Calculated properties

Ti₂HfN₃ in I4/mmm, niobium on the hafnium site (Nb_Hf), site fraction 1/5 by LAK => density of states within about 0.4 eV of the Fermi level 0.381 states/eV per atom
FeB-type hafnium monosilicide in Pnma by GGA-PBEsol => density of states within about 0.4 eV of the Fermi level 0.274 states/eV per atom
ThCr2Si2-type Ni₂KSe₂, neutral potassium vacancy (V_K), 25-atom simulation cell by SCAN => density of states within about 0.4 eV of the Fermi level 1.095 states/eV per atom
Al₂Ti₅C₃ MAX phase, lead on the aluminum site (Pb_Al), dopant: Pb, 16.7% by r²SCAN => density of states within about 0.4 eV of the Fermi level 0.323 states/eV per atom
rutile iridium oxide by r2SCAN+rVV10 => density of states within about 0.4 eV of the Fermi level 0.463 states/eV per atom
GeSi₄C₄Sn in P3m1, neutral germanium on the silicon site (Ge_Si) (site 2 of 4), 30-atom simulation cell by GGA-PBE => density of states within about 0.4 eV of the Fermi level 0.135 states/eV per atom
Al₁₂NbTaTi₂ in Pmmm, neutral tantalum on the aluminum site (Ta_Al) (site 1 of 6), 32-atom simulation cell by r2SCAN+rVV10 => density of states within about 0.4 eV of the Fermi level 0.297 states/eV per atom
W₃NbSe₈ in Pmm2 by r2SCAN+D3(BJ) => density of states within about 0.4 eV of the Fermi level 0.265 states/eV per atom
ordered Si₀.₅Ge₀.₁₂₅Sn₀.₃₇₅ in R3m by GGA-PBEsol => density of states within about 0.4 eV of the Fermi level 0.056 states/eV per atom
SnTaSe₄ in C2/m by PBE+D3(BJ) => density of states within about 0.4 eV of the Fermi level 0.326 states/eV per atom
ZrTiSi2 in Pmn21, neutral Ti vacancy, 32-atom cell by LDA => density of states within about 0.4 eV of the Fermi level 0.455 states/eV per atom
TaZrHf₂O₈ in Amm2 by GGA-PBE (remark: doubtful) => density of states within about 0.4 eV of the Fermi level 0.324 states/eV per atom